Simulation summary

TaWO4 [P-421m], -1.5% uniaxial strain along [100]; DFT-PBEsol; calculated band-gap energy 0.0 eV